| Crystal | Case | Functional | E_mix (reference: SnBiSbTe₄ and GeBiSbTe₄ sheets of the same type) [meV atom⁻¹] |
|---|---|---|---|
| SnGeBi₂Sb₂Te₈ | 2D sheet | GGA-PBE | 2.644 |